- Ag3Co4Si4 (I-43m): DFT-PBEsol density of states within about 0.4 eV of the Fermi level 0.577 states/eV per atom, elastic constant C11 186.3 GPa, elastic constant C12 126.7 GPa, elastic constant C44 -6.56 GPa
- rhombohedral SiCl3 (R-3, #148): optB88-vdW formation energy -1.3 eV per atom
- triclinic MoLuO4Br (P-1, #2): DFT-PBEsol lowest optical phonon at the zone centre (negative if imaginary) 46.25 cm⁻¹
- orthorhombic iridium diboride (Pmmn, #59): DFT-HSE06 formation energy -0.2 eV per atom
- tetragonal Cu2MgGeTe4 (I-42m, #121): vdW-DF-cx formation energy -0.1 eV per atom
- trigonal Ni2TaP2 (P-3m1, #164): mBEEF density of states within about 0.2 eV of the Fermi level 0.493 states/eV per atom
- wurtzite SiGe (P6_3mc, #186), +1.2% shear deformation between [11-20] and [0001]: RS-DDH theoretical smallest direct gap 0.905 eV
- tetragonal GaZnTiTa (I-4m2, #119), using the ZrTiZnGa cell parameters: LDA (VWN) density of states within about 0.2 eV of the Fermi level 0.642 states/eV per atom, mean Fermi velocity 3.915 10⁵ m/s
- tetragonal GaCuNi2 (P4/mmm, #123), +6.75% shear deformation between [110] and [001]: DFT-PBEsol lowest optical phonon at the zone centre (negative if imaginary) 157.6 cm⁻¹
- tetragonal Cu2OSe (I-42d, #122): PET-OMat-S (machine-learned potential) (remark: without LO-TO splitting) highest zone-center phonon 441 cm⁻¹
- orthorhombic ZnAuCsSe2 (Cmme, #67): DFT-r2SCAN electron effective mass 0.34 electron masses
- monoclinic Sn2Ca4SeO7 (Pm, #6): DFT-r2SCAN electron effective mass 0.32 electron masses
- tetragonal AuTa (P4/nmm, #129): DFT-PBEsol lowest optical phonon at the zone centre (negative if imaginary) 51.02 cm⁻¹
- orthorhombic Pb2Sn2Ni (Immm, #71): rev-vdW-DF2 density of states within about 0.4 eV of the Fermi level 0.536 states/eV per atom
- tetragonal Mg2Hg2Se3Te (P-4m2, #115), (100) biaxial strain, ε∥ = +1.6%, ε⊥ = 0: DFT-PBEsol (remark: doubtful: differences from other cells or methods may come from unequal k-meshes, smearings or other settings) lowest optical phonon at the zone centre (negative if imaginary) 20.00 cm⁻¹
- tetragonal Al4PAs2Sb (I-42m, #121): DFT (LDA) (remark: doubtful: it includes the strain energy of another functional's geometry) formation energy -0.4 eV per atom
- monoclinic ZrAl2ZnN4 (Pm, #6): DFT-r2SCAN static dielectric constant 11
- orthorhombic Zn2Cd2S3Se (Pmm2, #25): DFT-PBEsol transverse speed of sound in a polycrystal 2.185 km/s, elastic Debye temperature 258.5 K
- rock-salt magnesium selenide, (001)-plane biaxial strain: -2%: WC energy relative to the unstrained cell 7.955 meV/atom, mean in-plane stress, positive in tension -3.243 GPa
- triclinic In2SeS5 (P1, #1): r2SCAN+D3(BJ) volume 26 Å³ per atom
- trigonal SnGa2Rh2 (P-3m1, #164): PBEsol+DMFT largest lasting moment of a d shell in the paramagnet 0.031 μB, largest instantaneous moment of a d shell 1.142 μB, mass enhancement of the quasiparticles 1.061
- tetragonal ZrScMg (I4mm, #107): DFT-HSE06 volume 24 Å³ per atom
- La2MgScNi4Ga4 (C2/m): DFT-r2SCAN bulk modulus 91 GPa
- trigonal silver aluminum disulfide (P3m1, #156): DFT-HSE06 (remark: without LO-TO splitting) highest zone-center phonon 448 cm⁻¹
- orthorhombic Mo2NbHfC4 (Cmmm, #65): DFT-r2SCAN volume 11 Å³ per atom
- In2B2P3As (R3m): DFT-r2SCAN formation energy 0.1 eV per atom
- triclinic InAlCr8 (P-1, #2): SCAN (remark: not the ground state; doubtful: it includes the strain energy of another functional's geometry) energy of mixing from Cr4Al and Cr4In in the I4/m structure 12.15 meV/atom
- cubic RhMn3 (Pm-3m, #221): RPA@r2SCAN (remark: doubtful: a missing or small moment may come from starting with too little spin, or none) formation energy 0.0 eV per atom
- tetragonal AuPdCaP2 (I-4m2, #119): WC volume 18 Å³ per atom
- Na2Ga2STe3 (P3m1): HSE06+D3(BJ) theoretical band gap 0.0 eV
- BaPt2Cd (R-3m): DFT-HSE06 bulk modulus 58 GPa
- triclinic Li6Cl2IBr3 (P1, #1): CAM-B3LYP theoretical band gap 8.5 eV